crystal, space group, method, remark, Pd₄Ni₅–Pd₄Pt₅ mixing energy (I4/mmm endmembers as reference) [meV per atom]
Pd4Ni2Pt3, Fmm2, HSE, doubtful, -116.2